{"formula": "bare Ru(0001)", "case": "ordered monolayer of the phosphonic acid C8H19O3P (R-PO(OH)2 → RPO3* + H2, R = octyl), 3.17 molecules per nm², 1 per cell", "xc": "rev-vdW-DF2", "remark": "not checked against measurements", "average reaction energy per adsorbate (uncoated surface and gas as reference, negative = favourable) [eV]": -2.37, "reaction energy per unit area relative to the uncoated surface and gas-phase molecules (negative = favorable) [eV/nm²]": -7.5, "work function Φ of the uncoated substrate [eV]": 5.38}
{"formula": "bare Cu(111)", "case": "ordered monolayer of the carboxylic acid C12H24O2 (R-COOH → RCOO* + ½ H2, R = undecyl), 3.64 molecules per nm², 1 per cell", "xc": "BEEF-vdW on rev-vdW-DF2 geometries", "remark": "not checked against measurements", "average reaction energy per adsorbate (uncoated surface and gas as reference, negative = favourable) [eV]": -1.15, "work function Φ of the uncoated substrate [eV]": 4.99}
{"formula": "clean monoclinic ZrO2(-111)", "case": "ordered monolayer of the sulfonic acid C12H26O3S (R-SO3H → RSO3* + H*, R = dodecyl, H* on a surface anion), 4.51 molecules per nm², 2 per cell", "xc": "BEEF-vdW on rev-vdW-DF2 geometries", "remark": "not checked against measurements", "average reaction energy per adsorbate (uncoated surface and gas as reference, negative = favourable) [eV]": -2.34}
{"formula": "bare Rh(111)", "case": "ordered monolayer of the thiol C12H26S (R-SH → RS* + ½ H2, R = dodecyl), 4.6 molecules per nm², 2 per cell", "xc": "r2SCAN+rVV10 on rev-vdW-DF2 geometries", "remark": "not checked against measurements", "average reaction energy per adsorbate (uncoated surface and gas as reference, negative = favourable) [eV]": -3.12, "work function Φ of the uncoated substrate [eV]": 5.25}
{"formula": "clean monoclinic WO3(001)", "case": "ordered monolayer of the phosphonic acid C11H25O3P (R-PO(OH)2 → RPO3H* + H*, R = undecyl, H* on a surface anion), 3.69 molecules per nm², 2 per cell", "xc": "rev-vdW-DF2", "remark": "not checked against measurements; protons moved, so the layer isn't quite the equation's product", "average reaction energy per adsorbate (uncoated surface and gas as reference, negative = favourable) [eV]": -2.73, "reaction energy per unit area relative to the uncoated surface and gas-phase molecules (negative = favorable) [eV/nm²]": -10.1}
{"formula": "Al2O3(0001) (α phase, clean surface)", "case": "ordered monolayer of the phosphonic acid C12H11O3P (R-PO(OH)2 → RPO3H* + H*, R = biphenyl-4-yl, H* on a surface anion), 5.11 molecules per nm², 2 per cell", "xc": "rev-vdW-DF2", "remark": "not checked against measurements; protons moved, so the layer isn't quite the equation's product; includes a rearrangement of the surface", "average reaction energy per adsorbate (uncoated surface and gas as reference, negative = favourable) [eV]": -4.00, "reaction energy per unit area relative to the uncoated surface and gas-phase molecules (negative = favorable) [eV/nm²]": -20.5}
{"formula": "bare Mo(110)", "case": "ordered monolayer of the sulfonic acid C12H26O3S (R-SO3H → RSO3* + ½ H2, R = dodecyl), 4.77 molecules per nm², 1 per cell", "xc": "rev-vdW-DF2", "remark": "not checked against measurements", "average reaction energy per adsorbate (uncoated surface and gas as reference, negative = favourable) [eV]": -3.47, "reaction energy per unit area relative to the uncoated surface and gas-phase molecules (negative = favorable) [eV/nm²]": -16.5, "work function Φ of the uncoated substrate [eV]": 4.83}
{"formula": "bare (111) surface of Cu2O", "case": "ordered monolayer of the carboxylic acid C7H5F9O2 (R-COOH → RCOO* + H*, R = 1H,1H,2H,2H-perfluorohexyl, H* on a surface anion), 2.15 molecules per nm², 2 per cell", "xc": "r2SCAN+rVV10 on rev-vdW-DF2 geometries", "remark": "not checked against measurements; a non-stoichiometric surface may be more stable; protons moved, so the layer isn't quite the equation's product; includes a rearrangement of the surface", "average reaction energy per adsorbate (uncoated surface and gas as reference, negative = favourable) [eV]": -2.13}
{"formula": "clean W(110) single-crystal surface", "case": "ordered monolayer of the carboxylic acid C7H6O2 (R-COOH → RCOO* + ½ H2, R = phenyl), 4.72 molecules per nm², 2 per cell", "xc": "optB88-vdW on rev-vdW-DF2 geometries", "remark": "not checked against measurements", "average reaction energy per adsorbate (uncoated surface and gas as reference, negative = favourable) [eV]": -2.75}
{"formula": "clean monoclinic HfO2(-111)", "case": "ordered monolayer of the alcohol C4H10O (R-OH → RO* + H*, R = butyl, H* on a surface anion), 4.58 molecules per nm², 2 per cell", "xc": "r2SCAN+rVV10 on rev-vdW-DF2 geometries", "remark": "not checked against measurements; protons moved, so the layer isn't quite the equation's product", "average reaction energy per adsorbate (uncoated surface and gas as reference, negative = favourable) [eV]": -1.85}
{"formula": "TiO2(101) (anatase, clean surface)", "case": "ordered monolayer of the sulfonic acid C6H6O3S (R-SO3H → RSO3* + H*, R = phenyl, H* on a surface anion), 5.17 molecules per nm², 2 per cell", "xc": "BEEF-vdW on rev-vdW-DF2 geometries", "remark": "not checked against measurements", "average reaction energy per adsorbate (uncoated surface and gas as reference, negative = favourable) [eV]": -0.68}
{"formula": "bare Co(0001)", "case": "ordered monolayer of the sulfonic acid C4H10O3S (R-SO3H → RSO3* + ½ H2, R = butyl), 3.17 molecules per nm², 1 per cell", "xc": "BEEF-vdW on rev-vdW-DF2 geometries", "remark": "not checked against measurements", "average reaction energy per adsorbate (uncoated surface and gas as reference, negative = favourable) [eV]": -1.07, "work function Φ of the uncoated substrate [eV]": 5.14}